At the hybrid DFT (HSE06) level, W$_3$MoSe$_2$S$_6$ (No. 187) shows a calculated bandgap energy of 1.1 eV. At the r2SCAN+U level, Er$_5$Mo$_2$O$_{12}$ (No. 5) shows a volume of 13 Å^3/atom.